According to r2SCAN meta-GGA, GdPaO4 (R-3m) has a ΔE to next VB (same spin) of 0.05 eV. According to r2SCAN meta-GGA, Gd₄Ga₂O₉ (P2₁/c) has a ΔE to next VB (same spin) of 0.01 eV.